At the r2SCAN level, a (100)-oriented surface of Cu$_2$AuSiS$_4$ (I$\bar{4}$2m) (8.0 Å thick) shows a density of states within about 0.2 eV of the Fermi energy of 0.591 states/eV per atom.

At the r2SCAN level, a (100)-oriented surface of MoW$_2$Nb$_2$Ta (Cmmm) (9.6 Å thick) shows a density of states within about 0.2 eV of the Fermi energy of 1.176 states/eV per atom.

At the HSE06 level, a (100)-oriented surface of Zn$_3$Ag$_4$ (I4/mmm) (6.1 Å thick) (remark: doubtful: the cells may differ in a second way, such as a distortion that only some of them made, so their differences needn't come from the stated change) shows a density of states within about 0.2 eV of the Fermi energy of 0.305 states/eV per atom.

According to r2SCAN, a (010)-oriented film of Al$_3$CuRu$_2$ (~12 Å thick ({110} of the parent cubic lattice), outermost Ru replaced by W) has a density of states within about 0.2 eV of the Fermi energy of 0.392 states/eV per atom.

At the r2SCAN+SOC level, Mg6RhBi2 (P-62m) (remark: doubtful) shows a density of states within about 0.2 eV of the Fermi energy of 0.253 states/eV per atom.

At the HSE06 level, a (001)-oriented surface of AlPdY (Pnma) (3.8 Å thick) shows a density of states within about 0.2 eV of the Fermi energy of 0.623 states/eV per atom.

According to r2SCAN, a (100) film of YPdBC (about 9 Å thick (on the ordered crystal's own axes), with Pt for the outermost Pd) has a density of states within about 0.2 eV of the Fermi energy of 0.229 states/eV per atom.

According to PBEsol, CrMo$_2$W (P4/mmm) (remark: doubtful) has a density of states within about 0.2 eV of the Fermi energy of 0.625 states/eV per atom and a ⟨v$_F$⟩ of 4.122 10⁵ m/s.

At the PBEsol level, the (10-10) surface of Rh3Sn (P63/mmc) (14.5 Å film) (remark: doubtful) shows a density of states within about 0.2 eV of the Fermi energy of 0.851 states/eV per atom.

According to HSE06, a (11$\bar{2}$0)-oriented surface of NiRh$_3$Ru$_4$ (P$\bar{6}$m2) (5.4 Å thick) has a density of states within about 0.2 eV of the Fermi energy of 0.551 states/eV per atom, a near-E$_F$ spin polarization of -2.29 % and a largest on-site spin moment of 1.763 Bohr magnetons.

At the HSE06 level, a (110) film of NiFe (about 10 Å thick ({110} on the underlying cubic axes), with Mn for the outermost Fe) (remark: doubtful: the cells may be in different spin or electronic states, so their differences needn't come from the stated change) shows a density of states within about 0.2 eV of the Fermi energy of 0.246 states/eV per atom and a near-E$_F$ spin polarization of -6.28 %.

At the HSE12s level, the (100) surface of MnAuZn2 (I-4m2) (4.0 Å film) shows a density of states within about 0.2 eV of the Fermi energy of 0.329 states/eV per atom and a largest on-site spin moment of 4.685 Bohr magnetons.